crystal, case, functional, "d_Ga-N (new bond, final state) [Å]"
otherwise bare GaN(10-10), "reaction Ga(CH3)3(g) + NH2* → NH(Ga(CH3)2)* + CH4(g) (exchange with a surface group; the two bonds swap partners) at a surface Ga atom, a neighbouring N bears H, 1.32 nm² cell", r2SCAN+rVV10, 1.92